* K2Ti2O3Se2 (C2/m, no. 12): r2SCAN + spin-orbit coupling valence-band spin splitting Δv 0.00 meV, valence-band spin-splitting strength αv 0.00 eV Å, spin-orbit-induced spin splitting in the conduction band 0.00 meV, spin-splitting strength α in the conduction band 0.00 eV Å
* WO2(TeO3) (Cc, no. 9): r2SCAN + spin-orbit coupling valence-band spin splitting Δv 0.00 meV, spin-orbit-induced spin splitting in the conduction band 34 meV, spin-splitting strength α in the conduction band 0.23 eV Å
* Bi4Te2O9Br2 (P4mm, no. 99): r2SCAN + spin-orbit coupling valence-band spin splitting Δv 0.00 meV, spin-orbit-induced spin splitting in the conduction band 29 meV, spin-splitting strength α in the conduction band 0.61 eV Å
* Cs2Pb2Ti2O7 (P-3m1, no. 164): r2SCAN + spin-orbit coupling valence-band spin splitting Δv 0.00 meV, valence-band spin-splitting strength αv 0.00 eV Å, spin-orbit-induced spin splitting in the conduction band 0.00 meV, spin-splitting strength α in the conduction band 0.00 eV Å
* Sn3W(PO4)6 (R3): r2SCAN + spin-orbit coupling valence-band spin splitting Δv 7 meV, conduction-band spin-orbit splitting ΔSO 0.48 eV, spin-orbit-induced spin splitting in the conduction band 10 meV, spin-splitting strength α in the conduction band 0.09 eV Å
* beta′-As2Te3 (P21/m): r2SCAN + spin-orbit coupling valence-band spin splitting Δv 0.00 meV, valence-band spin-splitting strength αv 0.00 eV Å, spin-orbit-induced spin splitting in the conduction band 0.00 meV, spin-splitting strength α in the conduction band 0.00 eV Å
* Ca2BiTaO6 (R-3, no. 148): r2SCAN + spin-orbit coupling valence-band spin splitting Δv 0.00 meV, valence-band spin-splitting strength αv 0.00 eV Å, spin-orbit-induced spin splitting in the conduction band 0.00 meV, spin-splitting strength α in the conduction band 0.00 eV Å
* C12H8CuIN2 (P-1, no. 2): r2SCAN + spin-orbit coupling valence-band spin splitting Δv 0.00 meV, valence-band spin-splitting strength αv 0.00 eV Å, spin-orbit-induced spin splitting in the conduction band 0.00 meV, spin-splitting strength α in the conduction band 0.00 eV Å
* C14H16F2O2 (P-1, no. 2): r2SCAN + spin-orbit coupling valence-band spin splitting Δv 0.00 meV, valence-band spin-splitting strength αv 0.00 eV Å, spin-orbit-induced spin splitting in the conduction band 0.00 meV, spin-splitting strength α in the conduction band 0.00 eV Å
* Cs2KGaH6 (Fm-3m, no. 225): r2SCAN + spin-orbit coupling valence-band spin splitting Δv 0.00 meV, valence-band spin-splitting strength αv 0.00 eV Å, spin-orbit-induced spin splitting in the conduction band 0.00 meV, spin-splitting strength α in the conduction band 0.00 eV Å
* ZrGeTe3 (Pnma): r2SCAN + spin-orbit coupling valence-band spin splitting Δv 0.00 meV, valence-band spin-splitting strength αv 0.00 eV Å, spin-orbit-induced spin splitting in the conduction band 0.00 meV, spin-splitting strength α in the conduction band 0.00 eV Å
* YAg2ScO4 (P-3m1, no. 164): r2SCAN + spin-orbit coupling valence-band spin splitting Δv 0.00 meV, valence-band spin-splitting strength αv 0.00 eV Å, spin-orbit-induced spin splitting in the conduction band 0.00 meV, spin-splitting strength α in the conduction band 0.00 eV Å